At the HSE06 (partly with r2SCAN force constants) + T-matrix and Boltzmann transport level, Mn on Ga's site in zinc-blende GaAs (space group F-43m) (charge -1, 5 unpaired electrons, no free-carrier scattering, 1e20 defects/cm³) (remark: the same calculation in r2SCAN missed its lab check on dopants that give free carriers; leaves out scattering by the defect's spin or reorientation) shows a lattice thermal conductivity at 300 K with defect scattering from the mass difference only of 45.1 W/(m·K).